Simulation summary

Crystal	Symmetry	Case	Functional	Remark	Result
α-AlF₃(011̄2) with one extra AlF₃ formula unit	-	added Al atom (originally bonded to 5 F) carrying 2 I (the surface has 2 F fewer), simulation cell with a 1.92 nm² cross-section parallel to the surface	r2SCAN+rVV10	a state may be metastable	Bader charge of the Al atom 2.47 e; sum of the Bader charges of the ligands -1.41 e; outward shift of the Al atom 0.25 Å; length of the shortest bond between Al and a surface atom 1.80 Å; Nb(Al–surface), remaining 3
fluorinated α-Al2O3(0001), with 10.2 F per nm²	-	top Al atom (originally bonded to 3 F and 3 O) carrying 3 C2H5 (the surface has 3 F fewer), in a rebuilt form of the surface, 1.37 nm² cell	r2SCAN+rVV10	a state may be metastable; the starting site has a lower form; the surface has many rebuilt forms, and lower ones may exist	Bader charge of the Al atom 2.41 e; sum of the Bader charges of the ligands -2.25 e; outward shift of the Al atom 0.58 Å; length of the shortest bond between Al and a surface atom 1.85 Å; Nb(Al–surface), remaining 1
hexagonal La2O3	P-3m1	interstitial Al	r2SCAN	-	Bader charge of the Al atom in charge state +3 2.54 e; Bader charge of the Al atom in charge state +1 1.45 e
zinc-blende cadmium(II) sulfide	-	Alᵢ	r2SCAN	-	Bader charge of the Al atom in charge state +3 2.37 e
aluminum on nitrogen's site in a stack of monoclinic HfO₂(010) sandwiched between TiN(001) electrodes	-	interface 1, 2.4 Å from the electrode's outer plane, site bound to 5 Ti, 9.4×10¹³ /cm²	PBEsol	one site in one model; the defect moves or rebonds away from this site	Bader charge of the Al atom 2.46 e
B-tantalum(V) oxide	C2/c	Al(Ta)	r2SCAN	-	Bader charge of the Al atom in charge state 0 2.61 e; Bader charge of the Al atom in charge state -1 2.61 e; Bader charge of the Al atom in charge state -2 2.61 e